Calculated properties

| compound | symmetry | system | functional | μ_e in the photodiode [cm² V⁻¹ s⁻¹] | μ_p in the photodiode [cm² V⁻¹ s⁻¹] |
|---|---|---|---|---|---|
| BrNbTe4 | P-1, triclinic | wavelength: 355, thickness: 2000, diameter: 50, bias: 3, gap: HSE06, bands: semilocal | AMSET (on r2SCAN's bands) | 18.8 | 21.6 |